Co (P63/mmc), randomly placed interstitial C atoms, 3.1 per 100 lattice sites, begun with parallel moments, atoms at rest, averaged over directions, two spin channels in parallel; PBEsol + Kubo-Greenwood (remark: not checked against measurements; spin mixing could raise it; functionals differ widely on it); residual resistivity ρ_0 15.7 μΩ cm; ρ_res/c (c = defect concentration) 5.0 μΩ cm per % of sites
substitutional Sn on Ni sites at the (110) twin boundary of MnP-type NiSi, substitutional at a Ni site 2.7 Å from the GB plane, one solute per 0.68 nm²; r²SCAN (remark: not checked against measurements); impurity segregation energy with respect to a substitutional lattice site in bulk NiSi (negative if bound) -0.30 eV
anatase titanium dioxide, Gd at the Ti position; DD-RSH-CAM (remark: this method missed its lab check on levels); ZPL (e⁻ capture at q = 0) 2.84 eV; lattice relaxation energy for electron capture by the 0 charge state 1.64 eV; ⟨ħω⟩ (e⁻ capture, initial q = 0) 56 meV; Huang–Rhys factor (lower bound) for electron capture in the 0 charge state 29.4; classical NMP barrier (e⁻ capture, initial charge state 0) 0.22 eV; PL peak position for radiative electron capture by the 0 charge state 1.20 eV
amorphous In-Zn oxide (In:Zn = 1:5), Zn atom (bonded to 4 O at 1.94 to 2.06 Å) (the higher in coupling of 2 such), defect-free, quenched sample 2; r²SCAN (remark: such values missed their lab check; a learned potential made the glass); ⁶⁷Zn quadrupole coupling constant (C_Q) 19.4 MHz; η_Q 0.32
prereaction complex for MoO2Br2(g) + SiH3OH(g) → MoO2(OSiH3)Br(g) + HBr(g), singlet; second reactant: a molecular model of a lone silanol, in its smallest model; surface modeled: silica; ωB97X-D3(BJ); scissile Mo–Br bond distance 2.45 Å; Mayer bond order (MBO) of the Mo–Br bond cleaved during the reaction 0.93; scissile H–O bond distance 0.97 Å; Mayer bond order (MBO) of the H–O bond cleaved during the reaction 0.92; r(Mo–O) for the bond made in the reaction 2.38 Å; Mo-O MBO (bond formed on reaction) 0.21
amorphous Si4O5N2, one Ar atom, at one cell's bottleneck, in a ring of 7 Si, 3 N and 4 O atoms, centred 2.16 Å from the nearest atom of the undisturbed glass, closest contact Ar to O 2.50 Å; PBE0-D3(BJ) on r2SCAN+rVV10 geometries (remark: not checked against measurements; a learned potential made the glass); bottleneck energy of the easiest permeation path through the glass, relative to the permeant in vacuum 2.55 eV; E_TS − E_min for diffusion (TS: highest point of the easiest path through the glass, min: lowest-energy site) 2.51 eV
tetragonal titanium trialuminide (Al3Ti) (#139), jump of one matrix aluminum atom into an adjacent vacant aluminum site, 2.71 Å hop from the Al 4d site to a symmetry-equivalent site, Δr = (-0.5, -0.5, 0) in fractional coordinates, D022 phase; r²SCAN (remark: not checked against measurements); migration barrier 0.64 eV
methylated a-SiO2 representing SiOCH, with surface densities of 2.8 nm⁻² for Si-CH3 and 1.4 nm⁻² for OH, reaction C-H* + RuO4 → C-(RuO4·H)* at a full inhibitor layer of acetic acid (bound by AcOH + OH* → C2H3O2* + H2O; 0.7 per nm²), cell footprint 1.45 nm²; r2SCAN+rVV10 (remark: not checked against measurements; one patch of a glass that a learned potential made; the slab may have a lower form); E_TS − E(separated reactants) 0.75 eV; activation barrier from the adsorbed state 1.36 eV; increase in TS energy caused by the inhibitor, relative to the uninhibited surface, each at its best site -0.03 eV; ΔE_rxn (separated reactants → adsorbed products) -0.92 eV
cubic silicon carbide (SiC) (#216), substitutional Ge solute on the C site at a coherent (111) twin boundary, rotation twin, q = 0; HSE06 on r2SCAN geometries (remark: not checked against measurements); segregation energy at the site closest to the fault plane (negative = bound) -0.021 eV
CsCl-type NiAl Σ3 (111)[1-10] symmetric tilt boundary with S replacing Ni, areal solute density 3.52 atoms/nm²; PBEsol + Landauer transport (remark: the same calculation in r2SCAN missed its lab check on pure metals' clean boundaries; the solute changed the boundary's structure; may not be converged); impurity-induced excess boundary resistance (resistance × area) 0.607 fΩ m²; resistance-area product 1.29 fΩ m²; average reflection probability R 58.2 %; conductance per area from the Landauer formula 0.4528 ×10¹⁵ S/m²
stack of ZrO2 (monoclinic, (010) orientation) between TiN(001) electrodes with its oxygen content raised by 5.5 atoms/nm², Ti atom (bonded to 3 O at 1.91 to 2.05 Å and 3 N at 1.97 to 2.21 Å; bonded to the added N; 0.9 Å outside the electrode's outer plane) at interstitial N (0.7 Å outside the electrode's outer plane) in a stack; r2SCAN ΔSCF (remark: atoms' shifts narrowly missed their lab check; one small model of the interface; includes a wider rearrangement of the stack); Ti 2p BE shift vs. the same atom without the defect -0.15 eV
H2O* → OH* + H* on Ni(111); rev-vdW-DF2; transition-state O–H bond length for the bond being broken 1.53 Å; ν_imag of the transition state (magnitude, slab frozen) 862 1/cm; Bader charge on the adsorbate in the transition state (net) -0.39 e; ΔE_ZPE‡ for the forward reaction -0.20 eV